Calculated properties

[ωB97M-V/SMD//B3LYP-D4] hydrolytic Si–O bond scission by water alone in aqueous SiF₃-OSn(OH)₃ (a molecular model of tin silicate), associative pathway in pure water, 3 extra explicit H2O (remark: this method missed its lab check; no saddle was found, so a constrained structure stands in for it; includes the metal's uptake of water; the metal may hold too few waters; forms with a further bridge, which can be much lower, were left out): ΔE_elec of TS4 (Si–O cleavage) vs. separated reactants = -76.0 kJ mol⁻¹
[ωB97M-V/SMD//B3LYP-D4] Si–N bond cleavage in SiF₃-N(CH₃)₂ (a cluster model of SiCN) by OH⁻ in aqueous solution, with 3 extra explicit water molecules and 1 M etchant, via an associative route (remark: this method missed its lab check; no saddle was found, so a constrained structure stands in for it): ΔE_elec of TS4 (Si–N cleavage) vs. separated reactants = -130.3 kJ mol⁻¹
[ωB97M-V/SMD//B3LYP-D4] aqueous-phase Si–N bond cleavage of Si(OSiH₃)(NH₂)₂–NHSiH₃ (silicon oxynitride cluster) by HF alongside H₃PO₄, 1 M pre-complexed etchant, +3 explicit H2O, associative route (remark: this method missed its lab check): fourth transition-state electronic energy relative to separated reactants (2×H transfer) = -148.6 kJ mol⁻¹, electronic energy of INT4 (adduct) relative to the separated reactants = -211.0 kJ mol⁻¹, electronic energy of the fifth transition state (Si–N bond breaking) relative to the isolated reactants = -160.8 kJ mol⁻¹, electronic energy of the post-reactive complex measured from the reactants at infinite separation = -176.6 kJ mol⁻¹